Calculated properties

Calculations on W substituting for Zr in ZrMn4In [F-43m] (1 in 4) with DFT (r2SCAN) (remark: doubtful) yield a lattice constant a of 7.121 Å, a mean distance from the doped site to its 16 nearest neighbours of 2.911 Å and a change in volume per atom of -13.40 %.